DFT results

Bi₇Ta₃O₁₈ (P1, No. 1) by r2SCAN meta-GGA => maximum polar-mode LO frequency ωLO 910 cm-1
BaMn₂Bi₂ (I4/mmm, No. 139) by r2SCAN+rVV10 and HSE06 => maximum polar-mode LO frequency ωLO 189 cm-1
wurtzite magnesium telluride by r2SCAN and r2SCAN+rVV10 => maximum polar-mode LO frequency ωLO 291 cm-1 [experiment: MgTe (phase not stated): zone-centre LO phonon 292 cm⁻¹ (300 K, Raman spectroscopy)]
calcium magnesium tungstate (P2₁/c, No. 14) by r2SCAN meta-GGA => maximum polar-mode LO frequency ωLO 773 cm-1
Ba2Ca2Sb2O (I4/mmm) by r2SCAN and r2SCAN+rVV10 => maximum polar-mode LO frequency ωLO 333 cm-1
brownmillerite-type Sr₂In₂O₅ by r2SCAN meta-GGA => maximum polar-mode LO frequency ωLO 658 cm-1
Gd₃ONTe₂ (Pnma, No. 62) by r2SCAN and PBEsol => maximum polar-mode LO frequency ωLO 600 cm-1
gallium(III) phosphate (C222₁, No. 20) by r2SCAN meta-GGA => maximum polar-mode LO frequency ωLO 1209 cm-1
Ca2N2Se (P-1) by r2SCAN and HSE06 => maximum polar-mode LO frequency ωLO 413 cm-1
CaCo₂O₄ (Pnma, No. 62) by r2SCAN+U => maximum polar-mode LO frequency ωLO 704 cm-1
monoclinic Cu2GeS3 (Cc) by r2SCAN meta-GGA => maximum polar-mode LO frequency ωLO 408 cm-1
SmVO3 (Pnma) by r2SCAN+U and HSE06 => maximum polar-mode LO frequency ωLO 716 cm-1